{"compound": "SnInBiTe4", "system": "two-dimensional crystal", "method": "HSEsol", "calculated band gap [eV]": 0.57}
{"compound": "cubic VRu3", "space_group": "Pm-3m, cubic", "method": "WC", "energy of formation [eV/atom]": -0.08}
{"compound": "orthorhombic CoNiZnO4", "space_group": "Imma, orthorhombic", "system": "pressure: 2.5 GPa", "method": "BEEF-vdW", "density of states within about 0.4 eV of the Fermi level [states/eV per atom]": 0.315, "spin polarisation near the Fermi level [%]": 78.35, "largest spin moment on one atom [μB]": 0.822}
{"compound": "tetragonal CdHgTiSe4", "space_group": "I-4, tetragonal", "method": "r2SCAN", "density [g/cm³]": 5.724, "mean distance to the nearest neighbour [Å]": 2.484, "lattice constant a [Å]": 5.832, "lattice constant c [Å]": 11.54, "mean distance from the Hg site to its 4 nearest neighbours [Å]": 2.683}
{"compound": "monoclinic Ca3Mn2N4", "space_group": "C2/m, monoclinic", "system": "alternating spin-up and spin-down (010) planes", "method": "SOGGA", "density of states within about 0.4 eV of the Fermi level [states/eV per atom]": 0.504, "largest spin moment on one atom [μB]": 0.787}
{"compound": "monoclinic Mg5SnS5Se", "space_group": "Pm, monoclinic", "method": "PET-OMat-S (machine-learned potential)", "shear modulus (Hill average) [GPa]": 40.70, "Young's modulus (Hill average) [GPa]": 101.3, "Poisson's ratio (Hill average)": 0.244, "longitudinal speed of sound in a polycrystal [km/s]": 5.967, "transverse speed of sound in a polycrystal [km/s]": 3.471, "elastic Debye temperature [K]": 424.9}
{"compound": "cubic Li2Ti3TaO8", "space_group": "P4332, cubic", "method": "PET-OMat-S (machine-learned potential)", "volume [Å³/atom]": 11.1}
{"compound": "TiIrSi", "space_group": "Pnma", "system": "+0.5% uniaxial strain along [001]", "method": "PBEsol+DMFT", "largest lasting moment of a d shell in the paramagnet [μB]": 0.184, "largest instantaneous moment of a d shell [μB]": 1.603, "mass enhancement of the quasiparticles": 1.143}
{"compound": "CdPbCl6", "space_group": "R-3", "method": "HSE06", "elastic constant C33 [GPa]": 46.14, "elastic constant C44 [GPa]": 14.89, "Poisson's ratio (Hill average)": 0.257, "longitudinal speed of sound in a polycrystal [km/s]": 2.951, "transverse speed of sound in a polycrystal [km/s]": 1.687, "elastic Debye temperature [K]": 186.7}
{"compound": "rhombohedral Rb2K2ZnP2", "space_group": "R-3m, rhombohedral", "system": "+3.6% [1-100] uniaxial strain", "method": "HSE06", "calculated smallest direct gap [eV]": 1.558, "energy relative to the unstrained cell [meV/atom]": 3.143, "uniaxial stress, positive in tension [GPa]": 0.741}
{"compound": "orthorhombic MnRu3", "space_group": "Pmmn, orthorhombic", "method": "SevenNet-0 (machine-learned potential)", "bulk modulus [GPa]": 277}
{"compound": "InSH", "space_group": "Pm", "system": "-2% uniaxial strain along [001]", "method": "TPSSh", "calculated smallest direct gap [eV]": 2.623}
{"compound": "La3CuSiSe7", "space_group": "P63", "method": "HSE06", "calculated smallest direct gap [eV]": 2.515}
{"compound": "trigonal BaRhO6I", "space_group": "P312, trigonal", "system": "pressure: 5 GPa", "method": "LDA", "hole mass (harmonic mean over directions) [m_e]": 4.000}
{"compound": "trigonal NiCuAl4", "space_group": "P3m1, trigonal", "method": "r2SCAN", "reflectance at 589 nm [%]": 73.08, "refractive index at 589 nm": 2.487, "extinction coefficient at 589 nm": 4.980, "refractive index at 193 nm": 0.644, "extinction coefficient at 193 nm": 2.281}
{"compound": "orthorhombic GeSeTe", "space_group": "I212121, orthorhombic", "expt.": "GeSeTe (β): density = 5.2 g/cm³ (after shock compression)", "method": "HSE06", "lattice constant a [Å]": 6.085, "lattice constant b [Å]": 6.453, "lattice constant c [Å]": 9.959, "density [g/cm³]": 4.743, "mean distance to the nearest neighbour [Å]": 2.448}
{"compound": "Pb2Sn2HgTe5", "space_group": "P1", "method": "PBEsol", "energy of formation [eV/atom]": -0.26}
{"compound": "orthorhombic SrFeRhAs2", "space_group": "F222, orthorhombic", "system": "ordered, space group F222", "method": "vdW-DF-cx", "density of states within about 0.4 eV of the Fermi level [states/eV per atom]": 0.539}
{"compound": "trigonal Ga7AlTeSe7", "space_group": "P3m1, trigonal", "method": "MN12-SX", "calculated band gap [eV]": 1.47}
{"compound": "orthorhombic TiPd3Au2", "space_group": "Cmmm, orthorhombic", "method": "HSE06", "energy of formation [eV/atom]": -0.52}
{"compound": "HP-clinoenstatite MgSiO3", "system": "shear strain of +1.8% between the [001] and [010] directions", "method": "r2SCAN", "mean electron mass [m_e]": 0.42}
{"compound": "orthorhombic SrCa3S4", "space_group": "Cmmm, orthorhombic", "method": "r2SCAN", "volume [Å³/atom]": 24.3}
{"compound": "rhombohedral Pt3NiTe8", "space_group": "R-3m, rhombohedral", "system": "in the Pt3NiSe8 lattice", "method": "r2SCAN+D3(BJ)", "mean distance to the nearest neighbour [Å]": 2.568, "mean distance from the Te site to its 3 nearest neighbours [Å]": 2.599}
{"compound": "trigonal SrRuFeO6", "space_group": "P-31m, trigonal", "method": "HSE06", "remark": "not the ground state", "calculated band gap [eV]": 0.00}
{"compound": "orthorhombic VFeIrNi", "space_group": "Pmmm, orthorhombic", "system": "biaxial ε∥ = +1%, (001) plane", "method": "HLE17", "remark": "doubtful", "net moment [μB/atom]": 0.32}
{"compound": "trigonal Hf4WSe5Te5", "space_group": "P3m1, trigonal", "method": "rev-vdW-DF2", "calculated band gap [eV]": 0.00}
{"compound": "monoclinic SiSSe", "space_group": "P21/c, monoclinic", "system": "-1% [001] uniaxial strain", "method": "GLLB-SC", "remark": "doubtful", "mean electron mass [m_e]": 0.73}
{"compound": "monoclinic C2H8N4O3", "space_group": "P21/c, monoclinic", "method": "r2SCAN+D3(BJ)", "remark": "without LO-TO splitting", "top optical phonon [cm-1]": 3527}
{"compound": "monoclinic CoI3", "space_group": "C2/m, monoclinic", "method": "GLLB-SC", "calculated smallest direct gap [eV]": 1.157}
{"compound": "tetragonal Cs2CuBrCl6", "space_group": "I4/mmm, tetragonal", "system": "shear strain of +3% between the [001] and [100] directions", "method": "r2SCAN", "energy relative to the unstrained cell [meV/atom]": 0.373, "shear stress [GPa]": 0.133}
{"compound": "monoclinic Mn3AsCl2Br", "space_group": "Pm, monoclinic", "system": "biaxial ε∥ = -1%, (010) plane", "method": "PBEsol", "volume [Å³/atom]": 27.0}
{"compound": "tetragonal Ag5SbO4Te", "space_group": "P4/nmm, tetragonal", "method": "TM", "calculated band gap [eV]": 0.00}